According to r2SCAN+rVV10, the half-Heusler LiAlSi(110)/cubic ZnTe(110) interface has a separation work of 1.36 J m⁻², a minimum distance across the interface d_min of 2.42 Å and an interface dipole potential step ΔV of -0.413 eV.
According to r2SCAN+rVV10, the tetragonal NbAs(001)/rhombohedral Ba2NF(10-14) interface has a minimum distance across the interface d_min of 1.87 Å and an interface dipole potential step ΔV of 3.49 eV.